Task: estimate the PBEsol result for RhCoCuAl₃ (C2, monoclinic).
Answer: density of states within about 0.4 eV of the Fermi energy 0.463 states/eV per atom

Task: estimate the HSE06 result for an arsenic-on-germanium substitution (AsGe) (next to 6 Os and 3 Sc) in ScOsGe (P6̄2m, hexagonal) (1 in 9).
Answer: density of states within about 0.4 eV of the Fermi energy 0.210 states/eV per atom

Q: What does HISS give for a neutral scandium monovacancy (VSc) (8-fold site) in Sc₆Zn₅Si (Cmmm, orthorhombic) (36-atom cell)?
A: The density of states within about 0.4 eV of the Fermi energy is 0.469 states/eV per atom.

Q: What does r²SCAN+SOC give for a neutral lanthanum monovacancy (VLa) in La₂Au₂Al (P4/mbm, tetragonal) (30-atom cell)?
A: The density of states within about 0.4 eV of the Fermi energy is 0.688 states/eV per atom.

Task: estimate the LDA result for Ca3Ag2Ga (P4/mmm).
Answer: density of states within about 0.4 eV of the Fermi energy 0.581 states/eV per atom, Hill shear modulus 20.94 GPa, Young's modulus (Voigt–Reuss–Hill average) 54.83 GPa, elastic modulus C11 60.54 GPa, elastic modulus C12 42.96 GPa and elastic modulus C13 39.49 GPa

Q: What does PBEsol give for neutral interstitial hydrogen (Hᵢ) in Y₃InO (P6₃/mmc, hexagonal) (30-atom cell)?
A: The density of states within about 0.4 eV of the Fermi energy is 0.740 states/eV per atom.

Q: What does vdW-DF-C09 give for a cadmium-on-titanium substitution (CdTi) in A15 Ti₃Pt (16.7% Cd)?
A: The density of states within about 0.4 eV of the Fermi energy is 1.109 states/eV per atom.

Q: What does r²SCAN+rVV10 give for a niobium-on-platinum substitution (NbPt) (site 3 of 3) in tetragonal Pt₃Al (P4/mbm, tetragonal) (1 in 24)?
A: The density of states within about 0.4 eV of the Fermi energy is 0.415 states/eV per atom.

Q: What does LDA give for Ba₂Ir₃O₉ (I23, cubic)?
A: The density of states within about 0.4 eV of the Fermi energy is 0.547 states/eV per atom.

Task: estimate the HSE06 result for RuZn₄ (I4/m, tetragonal).
Answer: density of states within about 0.4 eV of the Fermi energy 0.222 states/eV per atom

Q: What does PBEsol give for a vanadium-on-zirconium substitution (next to 4 Hf, 4 Zn and 4 Zr) in HfZr₄Zn₃ (P4/mmm, tetragonal) (1 in 16)?
A: The density of states within about 0.4 eV of the Fermi energy is 0.846 states/eV per atom and the near-EF spin polarization is 0.37 %.

Task: estimate the BEEF-vdW result for a neutral scandium monovacancy (VSc) in ScZnGaAl (Pmmm, orthorhombic) (32-atom cell).
Answer: density of states within about 0.4 eV of the Fermi energy 0.393 states/eV per atom